Simulation summary

compound; space group; experimental value; functional; remark; energy of formation [eV/atom]
Ge3Sn; P-3m1; -; TPSS; -; 0.05
Ag2In; R3m; -; PET-OMAD-S (machine-learned potential); -; 0.03
PdNi3Si4; Amm2; -; r2SCAN+rVV10; -; -0.41
ZrTaSn; P4/nmm; -; PET-MAD-S 1.6 (machine-learned potential); -; -0.40
SnZnS2; P-3m1; -; PBEsol; -; -0.44
Cs2Na3LiP2; Pm; -; PET-OMat-S (machine-learned potential); -; -0.33
Pb4S2SeTe; I-42m; -; HSE06; -; -0.33
GeSi5; Imm2; -; r2SCAN; -; 0.00
caesium nitrite; Cm; CsNO2 (Pm-3m): formation enthalpy = -369.45 kJ/mol (298.15 K); r2SCAN; -; -0.99
ScCu2Ga4; R-3m; -; SevenNet-0 (machine-learned potential); doubtful: it relaxed to a cell whose proportions differ from the given one's by over 8%; -0.32
Ca3RhC4; C2/m; -; optB88-vdW; doubtful: it includes the strain energy of another functional's geometry; -0.35
MgAu2Al; Cm; -; r2SCAN; -; -0.46